Computed values

| formula | system | theory | nearest-neighbour Ag–W spacing (minimum) [Å] | Bader charge q<sub>B</sub> of the Ag impurity [e] | extra boundary-normal displacement of the grains compared with the clean boundary (positive = expansion) [Å] |
|---|---|---|---|---|---|
| Ag at the Σ3 (112)[1-10] twin (coherent, symmetric tilt) in bcc W | substitutional solute on the W site, 1.36 atoms nm⁻² | r2SCAN | 2.71 | -0.54 | 0.00 |